strontium gallium silicide (SrGa5Si) in P4/mmm, #123 by r2SCAN -> Ep,mid/Ep,max of the three principal plasma energies 1, solar-weighted absorptance of a planar surface 29 %, visible light transmittance of a film 10 nm thick 20 %, negative of the ratio of the real to the imaginary part of the permittivity at 300 nm 1.56, optical reflectance for 300 nm light 80 %, difference in %R between polarizations (λ = 300 nm) 9 points